First-principles data

LaZn2As2 (space group P-3m1)
functional: r2SCAN+rVV10
remark: doubtful: it includes the strain energy of another functional's geometry
energy of formation: -0.8 eV/atom

tetragonal ScW (space group P4/nmm)
functional: r2SCAN+SOC
energy of formation: 0.1 eV/atom

trigonal YCuS2 (space group P3m1)
functional: HSE06
energy of formation: -1.6 eV/atom

Zr4TiN5 (space group R-3m)
functional: vdW-DF
remark: doubtful: it includes the strain energy of another functional's geometry
energy of formation: -1.9 eV/atom

orthorhombic Fe5Sb3As (space group Imm2)
functional: HSE06
remark: doubtful: it includes the strain energy of another functional's geometry
energy of formation: 0.1 eV/atom

Y2SiSe (space group R-3m)
functional: r2SCAN
energy of formation: -1.5 eV/atom

orthorhombic Cd2SnO4 (space group Pbam)
functional: PBEsol
energy of formation: -1.4 eV/atom

InAlSe2 (space group P-1)
functional: r2SCAN
energy of formation: -0.8 eV/atom

α-Zn3V2O8
functional: r2SCAN+rVV10
energy of formation: -2.2 eV/atom

trigonal TiTaC2 (space group P-3m1)
functional: LDA
remark: doubtful: it includes the strain energy of another functional's geometry
energy of formation: -0.8 eV/atom

tetragonal RbO4I (space group I4_1/a)
functional: PBEsol
remark: doubtful: two programs disagree under PBEsol
energy of formation: -0.6 eV/atom

Ru4Ni (space group Immm)
functional: HSE06
remark: doubtful: it includes the strain energy of another functional's geometry
energy of formation: 0.2 eV/atom

Pd5Se2 (space group C2/c)
functional: optB88-vdW
remark: doubtful: it includes the strain energy of another functional's geometry
energy of formation: -0.1 eV/atom

tetragonal Ta4Nb5 (space group I4/mmm)
functional: PBEsol
energy of formation: 0.0 eV/atom

trigonal IrCoGeO6 (space group P-31m)
functional: MS1
remark: doubtful: it includes the strain energy of another functional's geometry
energy of formation: -1.1 eV/atom

orthorhombic Fr2TeS2 (space group Cmc2_1)
functional: PBEsol
energy of formation: -0.8 eV/atom

tetragonal Ti5In2Bi (space group I4/mmm)
functional: HSE06
remark: doubtful: it includes the strain energy of another functional's geometry
energy of formation: -0.2 eV/atom

trigonal HgSbP (space group P3m1)
functional: r2SCAN
remark: doubtful: it relaxed to a cell whose proportions differ from the given one's by over 8%
energy of formation: 0.1 eV/atom

monoclinic LaHO2 (space group P2_1/m)
functional: MACE-MPA-0+D3(BJ) (machine-learned potential)
energy of formation: -2.8 eV/atom

tetragonal BaMgZnGa2 (space group I-4m2)
functional: HSE06
remark: doubtful: it includes the strain energy of another functional's geometry
energy of formation: -0.3 eV/atom

tetragonal Rh4Ni2In2BC (space group I4/mmm)
functional: LDA
remark: doubtful: it includes the strain energy of another functional's geometry
energy of formation: -0.2 eV/atom

monoclinic MoReS3Te (space group Pm), freestanding sheet, 1L
functional: HSE06+D3(BJ)
remark: doubtful: it includes the strain energy of another functional's geometry
energy of formation: -0.4 eV/atom

Zr4NiGa (space group P4/mcc)
functional: LDA
energy of formation: -0.4 eV/atom

monoclinic ScCr2Te4 (space group C2/m)
functional: TM
remark: doubtful: it includes the strain energy of another functional's geometry
energy of formation: -0.5 eV/atom

triclinic SnGe4CSi2 (space group P1)
functional: revTPSS
remark: doubtful: it includes the strain energy of another functional's geometry
energy of formation: 0.2 eV/atom

tetragonal K2CuBrCl6 (space group I4/mmm)
functional: HSE06
energy of formation: -1.0 eV/atom

orthorhombic Al2VO5 (space group Cmcm)
functional: PBEsol
energy of formation: -2.8 eV/atom

monoclinic TiAl5 (space group C2/m)
functional: HSE06
remark: doubtful: it includes the strain energy of another functional's geometry
energy of formation: -0.1 eV/atom

tetragonal Au2In (space group I4/mcm)
functional: PET-OMat-S (machine-learned potential)
energy of formation: -0.1 eV/atom

hexagonal MnCuGa (space group P6_3/mmc)
functional: r2SCAN
energy of formation: -0.2 eV/atom

triclinic Cu4Hg2Ge2Te7S (space group P1)
functional: SG4
remark: doubtful: it includes the strain energy of another functional's geometry
energy of formation: -0.1 eV/atom

monoclinic YGaI4 (space group C2/m), freestanding sheet, 1L
functional: r2SCAN+rVV10
energy of formation: -1.4 eV/atom